Calculated properties

1. O-site N in amorphous In-Ga mixed oxide ([In]:[Ga] = 3:1), O site initially coordinated by four In (2.15, 2.16, 2.17, 2.21 Å), Fermi level at the CBM, chemical potentials from ½N<sub>2</sub> and ½O<sub>2</sub>: HSE06 (remark: a learned potential made the glass; not checked against measurements, and a related check on crystals missed; one site in one model; includes a lasting rearrangement of the glass) formation energy (charge +1) 5.97 eV
2. a C dangling bond (backed by three C, a C on a Si site of the top layer) near the interface of SiO2 on the polar faces of 4H-SiC (model 4), 0.9 Å into the 4H-SiC from interface 1, the Si face, (0001), of 4H-SiC against SiO2, total charge 0, reaction: C-H + H′2 → C-H′ + HH′: r2SCAN+rVV10 (remark: one path at one site in one model; the same calculation in HSE06 missed its lab check) forward barrier 4.16 eV, reverse barrier 4.16 eV, reaction energy (final less initial state) 0.00 eV
3. diamond cubic Si, germanium-carbon pair (Ge<sub>Si</sub>–C<sub>i</sub>), charge +1, spin 1/2, about Cs symmetry, nucleus: Si with 4 Si at 2.34 to 2.36 Å, 3.28 Å from the atom with the most spin, mean of 2 alike: DD-PBE0 on HSE06 geometries (remark: sensitive to the k-mesh; rough, as it's sensitive to the k-mesh; the isotropic part lacks core polarization) isotropic ²⁹Si hyperfine coupling a -22.7 MHz, axial ²⁹Si hyperfine coupling b (A∥ = a + 2b) -5.02 MHz
4. In<sub>2</sub>O<sub>3</sub> in the amorphous phase, In atom (bonded to 4 O; 3.03 Å from the defect) at interstitial H (charge -1; as H on metal; nearest metals In at 1.7 Å, In at 2.0 Å, In at 3.0 Å, In at 3.1 Å and In at 3.1 Å): LAK on r2SCAN geometries (remark: such values missed their lab check, which had only other elements; a learned potential made the glass; usually not the lowest form at this charge; includes a lasting rearrangement of the glass) quadrupole coupling C_Q of ¹¹⁵In -159 MHz
5. polar Pca2₁ HfO<sub>2</sub> containing Be on 3.12% of cation sites together with compensating O-site vacancies on 1.56% of O sites, (111) film, +2% biaxial strain, one Hf<sub>31</sub>BeO<sub>63</sub> SQS: r2SCAN+rVV10 mean Bader charge of Be 1.76 e, mean Bader charge of Hf 2.73 e, mean Bader charge of O -1.37 e
6. HfO<sub>2</sub>:(Ta,N) in the polar Pca2₁ phase, 12.5% cation-site Ta and 6.25% anion-site N, zero pressure, single Hf<sub>28</sub>Ta<sub>4</sub>O<sub>60</sub>N<sub>4</sub> SQS realization, uniform (no nucleation or domain walls) switching through the tetragonal phase: r2SCAN+rVV10 (remark: this method missed its lab check; the tetragonal structure is distorted; real films switch at far lower fields) intrinsic coercive field from the path's steepest slope (forward) 16.8 MV/cm, intrinsic coercive field from the path's steepest slope (backward) 17.7 MV/cm
7. a-InGaZnO (In:Ga:Zn = 1:1:2), O atom (neighbours Ga at 1.91 Å (which has 4 O), Zn at 2.00 Å (4 O), Zn at 2.03 Å (4 O), In at 2.27 Å (4 O); 2.77 Å from the defect) at an O vacancy (charge +1; the missing O was bonded to 1 In and 2 Zn; nearest metals Zn at 2.0 Å, Zn at 2.3 Å, In at 2.3 Å, Ga at 3.3 Å and Ga at 3.5 Å): HSE06 on r2SCAN geometries (remark: a learned potential made the glass; it may ionize in a larger cell; this form is never the stable one in HSE06) net s spin on the atom (in its PAW sphere) 0.014 electrons, net p spin on the atom (in its PAW sphere) 0.030 electrons
8. gaseous TeH(iPr)⁻, doublet, in loosely held pieces, anion of: hydrido(isopropyl)tellurium: ωB97X-D3(BJ) zero-point energy 2.576 eV
9. NiSi (MnP prototype), (101) twin boundary, N interstitial, 1 solute atom per 1.01 nm²: r2SCAN (remark: not checked against measurements) segregation energy from an interstitial site in bulk NiSi (negative if bound) (most stable site) -1.10 eV
10. 4H-SiC in P63mc, Ru on C's site, on the 2a site with 4 Si neighbours at a mean 1.89 Å: G₀W₀@r2SCAN + r2SCAN relaxation energies (remark: less sure for a partly filled d or f shell; the host's gap may be too narrow; not converged with the cell's size; not checked against measurements) transition level above valence band (+1/0) 1.03 eV
11. romarchite (SnO), magnesium interstitial (Mg<sub>i</sub>): r2SCAN+rVV10 Bader charge of the Mg atom (defect charge +2) 1.71 e, Bader charge of the Mg atom (defect charge +1) 1.71 e
12. YAG (Y3Al5O12) in Ia-3d, interstitial P, with the pure elements as reservoirs: HSE06 (remark: a lower state may be missing; the guest may have taken a host atom's site; not checked against measurements) formation energy with Fermi level at valence band top (charge -3) 22.53 eV
13. the 180° domain wall on (11-20) in wurtzite LiI, the armchair inversion boundary, at +3% biaxial strain across the polar axis: r2SCAN (remark: not checked against measurements) wall energy 19 mJ/m², barrier for the whole wall to move one step 21.5 mJ/m², change in polarization across the wall 39.3 μC/cm²
14. gas-phase dissociative electron attachment e⁻ + ZrCl4(PMe3) → ZrCl3(PMe3)⁻ + Cl: B2GP-PLYP-D3(BJ)//ωB97X-D3(BJ) (remark: not checked against measurements) thermochemical threshold energy at 0 K 3.82 eV
15. HCl-mediated Ga–P bond scission in the GaP model cluster GaCl<sub>2</sub>(H<sub>2</sub>O)-PH<sub>2</sub> in water, 3 additional explicit water molecules, 1 M preassociated etchant, incoming ligand binds to the metal first: ωB97M-V/SMD//B3LYP-D4 (remark: this method missed its lab check; the change with temperature is unreliable; the metal has fewer neighbors than in many solids, so may react far more easily than its film; the metal may hold too few waters; ωB97M-V's barriers on metals are below measured ones) Gibbs energy barrier at 80 °C (largest rise from the reactants or any minimum reached first) 48.8 kJ/mol, log10 of the Eyring rate per bond in s⁻¹ (80 °C, 1 mol/L of preassociated etchant) 5.7
16. a-InGaZnO (In:Ga:Zn = 2:1:3), O atom (of a hydroxyl; neighbours Zn at 2.23 Å (which has 4 O), Zn at 2.28 Å (5 O), In at 2.35 Å (6 O), In at 2.44 Å (6 O); H at 0.974 Å; 0.97 Å from the defect) at interstitial H (charge -1; as a hydroxyl; nearest metals Zn at 2.5 Å, Zn at 2.6 Å, In at 2.7 Å, In at 2.9 Å and Zn at 2.9 Å): r2SCAN (remark: not checked against measurements; a learned potential made the glass; it may ionize in a larger cell; metals trap two of the electrons, and in HSE06 such forms are almost never as stable as charge +1; without the cell's charged background, about 0.2 eV higher per unit of positive charge; with the core hole its sign may differ) initial-state O 1s binding-energy shift (relative to its element's mean in the defect-free film) 1.09 eV, initial-state O 1s binding-energy shift (relative to the same atom without the defect) 0.51 eV
17. the gas-phase dissociation Hdmpd → CH3C(CH)CH3 + CH3CCH2, parent molecule: 2,4-dimethyl-1,3-pentadiene: ωB97M-V//ωB97X-D3(BJ) (remark: not checked against measurements) bond dissociation energy at 0 K 4.72 eV
18. ordered Hf<sub>0.5</sub>Zr<sub>0.5</sub>O<sub>2</sub> in Pc, titanium on the hafnium site (TiHf), polar orthorhombic phase, Hf and Zr in alternate (001) planes, charge +2, spin 1, about C1 symmetry, nucleus: Zr with 7 O at 2.10 to 2.23 Å, 2.19 Å from the atom with the most spin: HSE06 (remark: hardly checked against measurements for such a metal; a lower, rearranged state exists; the isotropic part is numerically unsure by about 3 MHz; the isotropic part lacks core polarization) principal ⁹¹Zr hyperfine value (smallest in size) 5.65 MHz, principal ⁹¹Zr hyperfine value (middle in size) 6.08 MHz, principal ⁹¹Zr hyperfine value (largest in size) 6.67 MHz
19. the gas-phase dissociative electron attachment e⁻ + SiCl2(NMe2)2 → SiCl2(NMe2)⁻ + NMe2: B2GP-PLYP-D3(BJ)//ωB97X-D3(BJ) (remark: not checked against measurements) thermochemical threshold energy at 0 K 1.97 eV
20. isolated system of one neutral phosphorus atom and one neutral osmium atom, energetically most favorable electronic state identified: scalar-relativistic r2SCAN highest occupied orbital energy (1.2 Å apart) -4.68 eV, highest occupied orbital energy (1.3 Å apart) -4.27 eV, highest occupied orbital energy (1.4 Å apart) -5.01 eV, highest occupied orbital energy (1.5 Å apart) -5.09 eV, highest occupied orbital energy (1.6 Å apart) -5.11 eV, highest occupied orbital energy (1.8 Å apart) -5.09 eV
21. CuAl (310) surface in C2/m, outer planes as cut: Al/Al/Al/Cu at depths of 0.0/0.1/0.2/0.5 Å, axes: 12.1 × 4.1 × 6.9 Å: RPBE//rev-vdW-DF2 (remark: not checked against measurements) work function 4.3 eV
22. CH<sub>3</sub>OH* on Rh(111) at an acac precoverage of 1.9 nm⁻², 1.57 nm² cell, acac: acetylacetonate: optB88-vdW//rev-vdW-DF2 (remark: the same calculation in rev-vdW-DF2 missed its lab check on clean surfaces; the clean surface's cell may differ in width) change in adsorption energy from the clean surface (positive if weaker) -0.34 eV
23. thermal ALD cycle MoBr<sub>4</sub>/purge/1,3-cyclohexadiene/purge for Mo growth on Mo(110), doses: 10 Pa for 2 s then 100 Pa for 10 s, with 5 s purges, chd: 1,3-cyclohexadiene: a mean-field microkinetic model on RPBE//rev-vdW-DF2 (worse than guessing on published processes) (remark: this model missed its lab check; no growth of Mo; that may be false, as this functional puts deposition too far uphill) net Mo growth per cycle (100 °C) 0.00 atoms/nm², net Mo growth per cycle (200 °C) 0.00 atoms/nm², net Mo growth per cycle (300 °C) 0.00 atoms/nm²
24. oxygen-deficient Al-doped rutile TiO<sub>2</sub> (2 Ti-site Al and 1 O vacancy in 8 f.u.), lowest arrangement found, (101) film strained 50% of the way to the lattice of MoO2, space group P1: LDA (remark: not checked against measurements) strain energy relative to the stress-free cell 37.0 meV per formula unit, mean in-plane stress (positive if tensile) 7.4 GPa, strain imposed on the film's plane through the basal lattice constant (positive if tensile) 3.45 %, strain imposed on the film's plane through lattice constant c (positive if tensile) -2.89 %
25. clean (110) surface of RuAl, C atom (in C4H9S; bonded to 2 H, C and S) of reacted BuSH (split into C4H9S (on Ru) and H (on Ru)), coverage = 1.00/nm2: r2SCAN ΔSCF on r2SCAN+rVV10 geometries (remark: its lab check passed, but had no case like this; other products may be lower) core-level C 1s binding energy (from the Fermi level, calibrated to one measured line) 284.49 eV
26. MoPt2 in Immm, r2SCAN structure, axes a < b < c: PBEsol + Boltzmann transport with a constant relaxation time (remark: the same calculation in r2SCAN missed its lab check on Hall coefficients for a constant mean free path; the lattice has imaginary phonons at 295 K in one or more functionals; so anisotropic that a polycrystal's value can lie far from the mean) ordinary weak-field Hall coefficient at 295 K (negative if electron-like) (field along a) 4.07 ×10⁻¹⁰ m³/C, ordinary weak-field Hall coefficient at 295 K (negative if electron-like) (field along b) 0.978 ×10⁻¹⁰ m³/C, ordinary weak-field Hall coefficient at 295 K (negative if electron-like) (field along c) 1.84 ×10⁻¹⁰ m³/C, ordinary weak-field Hall coefficient at 295 K (negative if electron-like) (averaged over directions) 2.30 ×10⁻¹⁰ m³/C
27. O-site N in amorphous In-Ga mixed oxide ([In]:[Ga] = 1:1), O site originally coordinated by two Ga at 1.88 and 1.90 Å and one In at 2.18 Å: HISS (remark: a learned potential made the glass; not checked against measurements, and a related check on crystals missed; one site in one model; may include the glass's own relaxation) transition level below conduction band (+1/-1) 0.82 eV, transition level above valence band (+1/-1) 2.72 eV
28. adsorbed NbCl<sub>5</sub> on alpha-quartz SiO<sub>2</sub>(0001), 9.7 geminal SiOH/nm², molecularly adsorbed at 0.70 per nm²: ωB97M-V//r2SCAN+rVV10 (remark: the same calculation in r2SCAN+rVV10 missed its lab check) adsorption energy (negative if bound) -1.00 eV
29. amorphous InGaZnO4 (cooled at 270 K/ps), O atom (bonded to 1 Ga and 2 Zn; 3.32 Å from the defect) at interstitial H (charge -1; as H on metal; nearest metals Zn at 1.6 Å, Zn at 1.8 Å, In at 2.7 Å, Zn at 3.2 Å and Zn at 3.6 Å): r2SCAN (remark: such values missed their lab check; a learned potential made the glass; the structure isn't a minimum in HSE06; usually not the lowest form at this charge) quadrupole coupling C_Q of ¹⁷O 4.98 MHz, field-gradient asymmetry η 0.77
30. MFM capacitor at V = 0 (film: Pca21 Hf<sub>0.5</sub>Zr<sub>0.5</sub>O<sub>2</sub> (001), both electrodes: TiN (111) with Ti termination), 6 cation planes thick, ordered alloy, rock-salt TiN strained to fit the film, abrupt single-domain model, polarization counted from cubic fluorite, planes counted from the interface that the polarization points away from: r2SCAN+rVV10 (remark: not checked against measurements; the film became distorted at an interface) out-of-plane polar cation-anion offset in cation plane 2 0.24 Å, out-of-plane polar cation-anion offset in cation plane 3 0.25 Å, out-of-plane polar cation-anion offset in cation plane 4 0.25 Å, out-of-plane polar cation-anion offset in cation plane 5 0.17 Å
31. a single Rh adatom on W(211): RPBE (remark: the same calculation in r2SCAN+rVV10 missed its lab check on metal adatoms) adsorption energy from the free atom (negative if bound) -5.818 eV
32. bare cubic TaN(100), distorted, reaction HfI4 → HfI3* + I*, 1.54 nm² periodic slab model: RPBE//r2SCAN+rVV10 (remark: not checked against measurements; a structure isn't fully relaxed; its electronic state is in doubt; the ideal slab's distortion is peculiar to this cell; the product is barely a minimum) reaction energy (from the separated reactants to the adsorbed products) -1.06 eV